Calculated properties

Task: estimate the r²SCAN result for BaMn2As2O (P4/mmm) (all spins aligned parallel).
Answer: density of states within about 0.4 eV of the Fermi level 0.401 states/eV per atom, spin polarisation near the Fermi level 11.35 % and largest spin moment on one atom 3.631 μB

Q: What does PBEsol give for FeRuCo16 (C2/m)?
A: The calculated band gap is 0.00 eV.

Q: What does r²SCAN give for Pt5Zn3 (Cmmm)?
A: The density of states within about 0.2 eV of the Fermi level is 0.511 states/eV per atom.

Q: What does PBEsol give for ScTiHf2Pd12 (I4/mmm) (ε_[100] = -0.5%, uniaxial)?
A: The volume is 15.1 Å³/atom.